Task: estimate the ωB97X-D3(BJ) result for gaseous Ir(PF3) (name: (trifluorophosphine)iridium).
Answer: E$_{ZPE}$ 0.288 eV, minimum harmonic frequency ω$_{min}$ 146 cm⁻¹ and highest vibrational frequency in the harmonic approximation 931 cm⁻¹

Task: estimate the ωB97X-D3(BJ) result for gaseous iPr-amd⁺ (singlet, rearranged, cation of: the neutral radical of the N,N'-diisopropylacetamidinato ligand).
Answer: E$_{ZPE}$ 6.687 eV